Simulation summary

Al3Sc (L12, Cu3Au structure type), Σ5 (210)[001] symmetric tilt GB, Mo on Al site, one solute atom per 1.12 nm² by r²SCAN (remark: not checked against measurements) => min E_seg vs. substitutional solute in bulk Al3Sc (E_seg < 0: segregation favored) -0.85 eV